- dissociation of adsorbed CH3CH2OH into adsorbed CH3CH2O and H on CH3-precovered Ru(0001) (5.9 CH3 per nm²), 1.02 nm² of surface per periodic cell: harmonic transition-state theory on r2SCAN+rVV10//rev-vdW-DF2 (remark: the same calculation in rev-vdW-DF2 missed its lab check on clean surfaces' barriers) 200 °C forward rate constant, log10(k/s⁻¹) 6.8, 300 °C forward rate constant, log10(k/s⁻¹) 7.8, 400 °C forward rate constant, log10(k/s⁻¹) 8.6, log₁₀(k_−1/s⁻¹), reverse step, per site with θ = 1 for each reacting adsorbate, T = 300 °C 1.4
- (CH3)2NNH2* dissociation into N(CH3)2* and NH2* on Cl-precovered Rh(111) (6.0 Cl/nm²), 1.01 nm² of surface per periodic cell: harmonic transition-state theory on optB88-vdW//rev-vdW-DF2 (remark: the same calculation in rev-vdW-DF2 missed its lab check on clean surfaces' barriers; the layer rearranges into a higher form than its reference, and a lower one may exist; may be too fast, as any rise to the separated fragments isn't counted) 200 °C forward rate constant, log10(k/s⁻¹) 7.3, 300 °C forward rate constant, log10(k/s⁻¹) 8.5, 400 °C forward rate constant, log10(k/s⁻¹) 9.4
- loss of a (CH3)3CN ligand from adsorbed Mo((CH3)3CN)2Cl2 to give adsorbed Mo((CH3)3CN)Cl2 and adsorbed (CH3)3CN on Mo(110) carrying 11.4 H per nm², 1.75 nm² of surface per periodic cell: harmonic transition-state theory on RPBE//rev-vdW-DF2 (remark: may be too fast, as any rise to the separated fragments isn't counted) 200 °C forward rate constant, log10(k/s⁻¹) 2.0, 300 °C forward rate constant, log10(k/s⁻¹) 3.7, 400 °C forward rate constant, log10(k/s⁻¹) 4.9, log10 of the probability of reaction per impinging gas molecule at 300 °C, provided the layer does not block it -10.0
- the reaction H2* → 2 H* on Ir(111) precovered with 5.8 I per nm², 1.03 nm² cell: harmonic transition-state theory on RPBE//rev-vdW-DF2 (remark: an adsorbed state may be short-lived; only a state on top of the layer, and a chemisorbed one may have been missed; no saddle, as the path falls straight to the products) 200 °C forward rate constant, log10(k/s⁻¹) 9.5, 300 °C forward rate constant, log10(k/s⁻¹) 9.7, 400 °C forward rate constant, log10(k/s⁻¹) 9.8